Computed values

Ba₂RuAlO₆ (barium ruthenium aluminum oxide) [Fm3̄m]
functional: PBEsol+DMFT
remark: not the ground state
largest lasting moment of a d shell in the paramagnet: 2.297 μB
largest instantaneous moment of a d shell: 2.624 μB

NiAlGe (nickel aluminum germanide) [P4/nmm]
functional: PBEsol+DMFT
largest lasting moment of a d shell in the paramagnet: 0.039 μB
largest instantaneous moment of a d shell: 0.949 μB
mass enhancement of the quasiparticles: 1.099